Within r2SCAN+rVV10, with independent particles, gallium bismuth arsenide (Ga2BiAs) in I-42d, tetragonal is found to have an imaginary part of the film's refractive index at 193 nm of 2.38 and a 193 nm refractive index (RI) of the film of 0.99.
MgNi4O9 in P2/c, monoclinic was studied in r2SCAN+U with the gap of HSE06, with independent particles, where its imaginary part of the film's refractive index at 193 nm equals 0.71 and its 193 nm refractive index (RI) of the film equals 1.33.
Tc6Ru2H in Fm-3m was studied in r2SCAN, with independent particles, where its imaginary part of the film's refractive index at 193 nm equals 2.75 and its 193 nm refractive index (RI) of the film equals 0.86.
manganese indium nitride (Mn7InN2) in P4/mmm, tetragonal was studied in r2SCAN, with independent particles, where its imaginary part of the film's refractive index at 193 nm equals 1.96 and its 193 nm refractive index (RI) of the film equals 1.47.
Pd5ZnAl2 in Pbam was studied in r2SCAN+rVV10, with independent particles, where its imaginary part of the film's refractive index at 193 nm equals 1.49, its 193 nm refractive index (RI) of the film equals 1.65 and its thickness needed to block 193 nm light to OD 3 equals 73 nm.
HgGeSe in P21/m, monoclinic was studied in r2SCAN+rVV10, with independent particles, where its imaginary part of the film's refractive index at 193 nm equals 1.88 and its 193 nm refractive index (RI) of the film equals 0.93.
Within r2SCAN, with independent particles, the Ba-Zn-Sn compound BaZnSn in P63/mmc, hexagonal is found to have an imaginary part of the film's refractive index at 193 nm of 1.95 and a 193 nm refractive index (RI) of the film of 0.94.
Within r2SCAN, with independent particles, LiMg8Au6 in R-3 is found to have an imaginary part of the film's refractive index at 193 nm of 1.31, a 193 nm refractive index (RI) of the film of 0.77 and a thickness needed to block 193 nm light to OD 3 of 88 nm.